DFT results

β-molybdenum diboride by r2SCAN+rVV10 => density of electronic states g(E) within roughly 0.4 eV on either side of the Fermi level 0.283 states/eV per atom
Sc6SbSe5 in C2/m, monoclinic, Te_{Se} (site 1 of 3), substituted fraction x = 1/20 by BEEF-vdW => density of electronic states g(E) within roughly 0.4 eV on either side of the Fermi level 0.635 states/eV per atom
nickel platinum bismuth oxide (NiPtBi2O8) in P2/m, monoclinic by PBEsol => density of electronic states g(E) within roughly 0.4 eV on either side of the Fermi level 0.371 states/eV per atom, degree of spin polarisation around EF -9.77 %, maximum spin magnetic moment on a single atom 0.790 μ_B
strontium disilicide in R-3m, rhombohedral, neutral H_{i}, supercell of 24 atoms by mBEEF => density of electronic states g(E) within roughly 0.4 eV on either side of the Fermi level 0.194 states/eV per atom
RhCu2Zn5 intermetallic in C2/m, monoclinic, neutral V_{Zn} (next to 4 Cu, 2 Rh and 6 Zn), supercell of 32 atoms by LDA => density of electronic states g(E) within roughly 0.4 eV on either side of the Fermi level 0.286 states/eV per atom
Zr3HfSb2P2 in P3m1, trigonal by r2SCAN+SOC => density of electronic states g(E) within roughly 0.4 eV on either side of the Fermi level 0.284 states/eV per atom
Ta4Nb3 intermetallic in R-3m, rhombohedral, neutral V_{Nb} (next to 1 Nb and 7 Ta), supercell of 28 atoms by HSE12s => density of electronic states g(E) within roughly 0.4 eV on either side of the Fermi level 1.070 states/eV per atom
Co4CuAl5 intermetallic in P4/mmm, tetragonal, Sn_{Al} (site 1 of 3), doped with 10% tin by PBEsol => density of electronic states g(E) within roughly 0.4 eV on either side of the Fermi level 0.496 states/eV per atom
copper aluminate spinel, neutral V_{Cu}, supercell of 28 atoms by PBEsol => density of electronic states g(E) within roughly 0.4 eV on either side of the Fermi level 0.467 states/eV per atom, degree of spin polarisation around EF -72.86 %, cell spin magnetic moment 5 μ_B, maximum spin magnetic moment on a single atom 0.772 μ_B
Zr5AgSn3 intermetallic in P63/mcm, hexagonal by r2SCAN => density of electronic states g(E) within roughly 0.4 eV on either side of the Fermi level 0.679 states/eV per atom
LaZnHfAs3 in P21/m, neutral La vacancy, 24-atom cell by r2SCAN => density of electronic states g(E) within roughly 0.4 eV on either side of the Fermi level 0.299 states/eV per atom
ordered NbW2.5Mo2.5 in C2/m, monoclinic by HSE06 => density of electronic states g(E) within roughly 0.4 eV on either side of the Fermi level 0.342 states/eV per atom